{"compound": "wurtzite GaN", "space_group": "P63mc", "system": "Li on Ga's site next to Mn on Ga's site, charge 0, spin 1, about Cs symmetry", "method": "DD-PBE0 on HSE06 geometries", "net spin magnetization summed over all Ga sites [electrons]": 0.10, "net spin magnetization summed over all Li sites [electrons]": 0.00, "net spin magnetization summed over all Mn sites [electrons]": 2.05, "net spin magnetization summed over all N sites [electrons]": -0.15}